Compound; Symmetry; Case; Theory; Ionization potential [eV]; experiment
YSc₃C₃(11-20) surface; #161; -; r²SCAN; 2.42; -
Cd₄S₃Cl₂(0 0 1) surface; #119; -; r2SCAN+rVV10; 7.36; -
AcHfPS₂(1 0 0) surface; #62; -; r2SCAN+rVV10; 5.52; -
CaAl12O19; P63/mmc; (10-10) surface; r²SCAN; 5.75; -
chalcopyrite-type BeSiP₂(1 1 0) surface; -; -; r²SCAN; 5.84; -
ZnBe₂O₃(0 1 0) surface; #36; -; r²SCAN; 6.75; -
Cs2Pd3Se4; Fmmm; (001) surface; r²SCAN; 3.55; -
AuRhS2; R-3m; (01-12) surface; r2SCAN+rVV10; 5.72; -
PbCu2O2; C2/c; (11-2) surface; r²SCAN; 4.41; -
Ba₈Ca₃HgSe₄O₂₄(1 0 0) surface; #221; -; r²SCAN; 4.76; -
RbCaAs(0 0 1) surface; #129; -; r2SCAN+rVV10; 2.40; -
AlHfF7; P21/c; (11-2) surface; r²SCAN; 9.32; -
Cs₃Pd₂(0001) surface; #148; -; r²SCAN; 2.01; -
CdPdIn₂Te₄(1 0 2) surface; #121; -; r²SCAN; 4.87; -
Cu₂Se (dicopper selenide); #164; (0001) face; r²SCAN; 4.69; -
CaMgSn₂N₄(01-18) surface; #166; -; r2SCAN+rVV10; 4.33; -
pyrite-type silicon(IV) oxide(2 1 0) surface; -; -; r²SCAN; 7.37; SiO2 (amorphous): ionisation energy 9.4 eV
Mg17Sb4Te11; Imm2; (010) surface; r2SCAN+rVV10; 5.35; -
BeZnPo₂(1 1 0) surface; #122; -; r²SCAN; 4.92; -
ScGaSiO₅(0 1 0) surface; #62; -; r²SCAN; 7.81; -
Ca₂MgMoO₆(0 1 0) surface; #14; -; r²SCAN; 6.49; -
Cs₂CuAsSe₄(1 0 0) surface; #82; -; r²SCAN; 4.85; -
Ca2V3O8; C2/m; (31-1) surface; r²SCAN; 4.39; -
BePtBr₆(0 1 0) surface; #8; -; r²SCAN; 6.94; -
BaTaO2N; Cmc21; (010) surface; r2SCAN+rVV10; 2.37; -
cubic gadolinium digermanate(2 1 1) surface; -; -; r²SCAN; 5.66; -
Gd₂YO₃ClF₂(0001) surface; #164; -; r2SCAN+rVV10; 8.45; -
beta-dirubidium oxalate(1 1 1) surface; -; -; r²SCAN; 4.91; -
SrPb₂Hf₂S₇(1 0 0) surface; #36; -; r²SCAN; 5.34; -
Rb₂ZrTi₂O₇(0 0 1) surface; #11; -; r²SCAN; 3.36; -
MgGeO3; C2/m; (100) surface; r²SCAN; 8.23; -
Ga2Al5IrO12; P-1; (100) surface; r²SCAN; 4.88; -